Calculated properties

| formula | symmetry | system | method | remark | result |
|---|---|---|---|---|---|
| interstitially incorporated Cu in amorphous TiSi | - | initially placed in the largest voids and relaxed, averaged over sites | PBEsol on r2SCAN geometries | the same calculation in r2SCAN missed its lab check; a learned potential made the glass; other atoms move most in some hops; single hops understate the barrier to diffusion | lowest single-hop migration barrier 1.43 eV; E_sol(TS) of the lowest-barrier hop, ref. bulk Cu 1.41 eV |
| gas-phase ion-pair formation e⁻ + ZrCl(NMe2)2 → ZrCl(NMe2)⁺ + NMe2⁻ + e⁻ | - | - | B2GP-PLYP-D3(BJ)//ωB97X-D3(BJ) | not checked against measurements | reaction threshold energy from thermochemistry at 0 K 9.79 eV |
| amorphous InGaZnO4 | - | In atom (bonded to 5 O; to 6 O without the defect; 2.43 Å from the defect) at an O vacancy (charge +2; the missing O was bonded to 2 In, 1 Ga and 1 Zn; nearest metals Ga at 2.1 Å, In at 2.4 Å, Zn at 2.6 Å, In at 2.8 Å and Zn at 3.2 Å) | HSE06 on r2SCAN geometries | such values missed their lab check, which had only other elements; a learned potential made the glass; includes a lasting rearrangement of the glass | quadrupole coupling constant C_Q of ¹¹⁵In 251 MHz |
| reaction of water with Ge(OH)3-OSiH3 (SiGe oxide cluster model) that breaks the Ge–O bond in aqueous solution | - | associative route in pure H₂O, 3 explicit waters in addition to the reactants | PBE0-D3(BJ)/SMD//B3LYP-D4 | this method missed its lab check | overall free-energy barrier ΔG‡ (25 °C, largest climb from the reactants or any earlier minimum) 46.9 kJ/mol; base-10 logarithm of the per-bond Eyring rate (s⁻¹) in neat water at 25 °C 4.6 |
| gaseous GeOCl2 | - | name: dichlorooxogermanium | r2SCAN-D4//ωB97X-D3(BJ) | this method's mean absolute error is over its lab check's limit | vertical ionization potential 10.78 eV |
| Si(001)–Si3N4 interface | - | N atom (bonded to 2 Si at 1.63 to 1.65 Å with an angle of 127°; 0.0 Å from the defect's centre; 0.3 Å into the amorphous Si3N4 from the interface) at an N dangling bond (backed by two Si) (charge -1; 0.3 Å into the amorphous Si3N4 from the interface) in a stack | HSE06 ΔSCF | atoms' shifts narrowly missed their lab check; one small model of the interface | ΔBE (N 1s, same atom, with defect minus without) -2.95 eV |
| gaseous NbH2 | - | name: niobium dihydride | CCSD(T)//ωB97X-D3(BJ) | not checked against measurements | ionization energy (adiabatic, cation rearranged) 7.11 eV; VEA 0.89 eV; electron affinity (adiabatic) 0.99 eV; anion VDE 1.03 eV |
| Rh_4 cluster adsorbed on Ag(111) | - | lowest total energy among the structures sampled, no cluster-surface reaction | r2SCAN+rVV10 | this method missed its lab check | energy gain per atom on clustering of isolated adatoms (positive if clustering is favourable) 1.18 eV; single-atom removal energy, referenced to an isolated adatom on the surface 1.77 eV; E_f/atom, referenced to the bulk metal 1.83 eV; binding energy per atom relative to free atoms (positive = bound) 3.96 eV; fragmentation energy, N → 2 + 2 atoms, both fragments adsorbed 2.02 eV |
| Pd2Si | P-62m, hexagonal | unsupported 0.65-nm-thick nanosheet with (11-20) faces, made, 10 atomic planes, asymmetric terminations, upper surface ending in Pd and cut 0.44 Å above the next Pd plane, 300 K, current parallel to [0001] | PBEsol on rescaled r2SCAN geometries | not checked against measurements | G_ball/W 4.63 G₀/nm; ballistic conductance per unit area 0.557 ×10¹⁵ S/m²; ballistic conductance per unit area normalised by its bulk value 1.17; conductivity relative to bulk at the same constant relaxation time 0.865 |
| gas-phase reaction SiH3N(C(CH3)(NCH3))(CH3) → CH3NC(CH3)NCH2 + SiH4 | - | - | optB88-vdW//PBE0-D3(BJ) | not checked against measurements | reaction enthalpy at 298 K 159.7 kJ/mol |
| La-doped wurtzite GaN with La on 33.3% of cation sites | - | (0001) film, εxx = εyy = +1%, single SQS cell (Ga32La16N48), single ferroelectric domain | LDA | not checked against measurements | elastic constant C11 172 GPa; elastic constant C12 100 GPa; elastic constant C13 100 GPa; elastic constant C33 191 GPa; elastic constant C44 35 GPa |
| single oxygen vacancy with 2 extra Cl near the amorphous SiO2/amorphous InGaZnO4 heterointerface (model 2) | - | 0.5 Å into the a-InGaZnO4 from interface 1 | HISS | one site in one model; includes a wider rearrangement of the stack; not checked against measurements | energy released on binding 2 free Cl atoms at constant charge 0 6.72 eV; E_bind(2 Cl) referenced to free atoms, positive for binding, at EF = EC of a-InGaZnO4 6.72 eV |
| conversion of the ring species cyclo[C(CH2CH3)(SiCl2)CHCHCHCH]* to cyclo[C(CH2CH3)(SiCl)CHCHCHCH]* with release of Cl* onto Ni/Si-terminated NiSi(111) | - | - | optB88-vdW//rev-vdW-DF2 | the same calculation in rev-vdW-DF2 missed its lab check; the saddle has no imaginary mode on a rigid slab; the barrier may be too low, as DFT didn't follow the whole path | transition-state energy relative to the adsorbed reactant 0.18 eV |
| A15 Nb3Si | Pm-3n, cubic | cell and coordinates from the r²SCAN meta-GGA | r2SCAN + Boltzmann transport with a constant mean free path | this method missed its lab check; the lattice has imaginary phonons at 295 K in one or more functionals | Hall carrier concentration nH at 295 K (from the magnitude of the mean RH) 3.77 ×10²² cm⁻³; μH(295 K) per nm of mean free path 1.77 cm²/(V s) |
| gas-phase reaction AsH2(nPr) → AsH + C3H8 | - | - | ωB97M(2)//PBE0-D3(BJ) | not checked against measurements; the products need a change of spin | ΔH^‡(298 K), single step 203.4 kJ/mol |
| rutile TiO2 | P42/mnm, tetragonal | Ag incorporated on the Ti sublattice, overall spin moment 1 μB when the defect charge is 0, 0 μB when it is -1, metastable arrangement when it is 0 | r2SCAN | the spin is unsure; depends on the cell's size; the host also self-traps holes; such energies were too low in their lab check | vertical photoionisation energy for hole release from charge state 0 1.03 eV |